- hexagonal germanium oxide, Al-F pair (Al_Ge–F_O), charge +1, spin 1/2, about C1 symmetry, nucleus: Ge with 4 O at 1.73 to 1.74 Å, 3.54 Å from the atom with the most spin: PBEsol on HSE06 geometries (remark: HSE06, which gave the structure, may spread the hole too far) ⁷³Ge quadrupolar coupling constant -6.30 MHz, ∫(ρ↑ − ρ↓) dV over the atom's Voronoi cell -0.002 electrons